Within PBE, Sn2ZnS3 [#164] (remark: without LO-TO splitting) is found to have a top zone-centre optical mode of 240 1/cm. Within r²SCAN, cadmium diarsenide (CdAs2) [#33] (remark: without LO-TO splitting) is found to have a top zone-centre optical mode of 263 1/cm. ordered Ga0.5Al0.5P [#115] (under uniaxial strain of -0.75% in the [100] direction) was studied in PBE (remark: without LO-TO splitting), where its top zone-centre optical mode equals 426 1/cm. KPb2PCl2 [#187] (P = 8 GPa) was studied in PBE+D3(BJ) (remark: without LO-TO splitting), where its top zone-centre optical mode equals 285 1/cm.